harmonic transition-state theory on optB88-vdW//rev-vdW-DF2 predicts that MoO2I2* → MoOI2* + O* on Mo(321) precovered with 10.8 H/nm² (surface cell area 1.11 nm²) (remark: the same calculation in rev-vdW-DF2 missed its lab check on clean surfaces' barriers; the layer rearranges into a higher form than its reference, and a lower one may exist; it may split as it lands; may be too fast, as any rise to the separated fragments isn't counted) has a log10 k_f(200 °C) in s⁻¹ of 6.8, a log10 k_f(300 °C) in s⁻¹ of 8.0 and a log10 k_f(400 °C) in s⁻¹ of 8.8.
harmonic transition-state theory on optB88-vdW//rev-vdW-DF2 gives the surface step Al(CH3CH(CH2)CH3)(Cp)* → Al(Cp)* + CH3CH(CH2)CH3* on the Al-terminated NiAl(100) surface (remark: the same calculation in rev-vdW-DF2 missed its lab check on barriers; an adsorbate's ring lies on the surface, and has nearly left its metal) a log10 k_f(200 °C) in s⁻¹ of 5.4, a log10 k_f(300 °C) in s⁻¹ of 6.6, a log10 k_f(400 °C) in s⁻¹ of 7.5 and a log10 of the backward rate constant in site⁻¹ s⁻¹ at 300 °C and unit coverages of 3.8.
harmonic transition-state theory on r2SCAN+rVV10//rev-vdW-DF2 gives the CH3CH(CH3)OH* → CH3CH(CH2)OH* + H* step on the (0001) facet of Ru precovered with 1.3 DMBD per nm² (1.59 nm² cell, dmbd: 2,3-dimethylbutadiene) (remark: the same calculation in rev-vdW-DF2 missed its lab check on clean surfaces' barriers; may be too fast, as any rise to the separated fragments isn't counted) a log10 k_f(200 °C) in s⁻¹ of 6.0, a log10 k_f(300 °C) in s⁻¹ of 7.0 and a log10 k_f(400 °C) in s⁻¹ of 7.8.
harmonic transition-state theory on r2SCAN+rVV10//rev-vdW-DF2 gives the reaction Ni(iPr-amd)2* → Ni(iPr-amd)* + iPr-amd* on Ni/Si-terminated NiSi(111) precovered with 3.9 I per nm² (1.54 nm² cell, iPr-amd: N,N'-diisopropylacetamidinate) (remark: the same calculation in rev-vdW-DF2 missed its lab check on clean surfaces' barriers; the surface itself rearranges; the layer rearranges into a higher form than its reference, and a lower one may exist; close to its periodic image, so may depend on the cell's size; the path may rise further; a lower path may have been missed; getting through the layer probably has a higher barrier; only an estimate, as no saddle converged; may be too fast, as any rise to the separated fragments isn't counted) a log10 k_f(200 °C) in s⁻¹ of 2.2, a log10 k_f(300 °C) in s⁻¹ of 3.0, a log10 k_f(400 °C) in s⁻¹ of 3.6 and a log10(reaction probability per collision from the gas) at 300 °C, site blocking by the layer ignored of -3.1.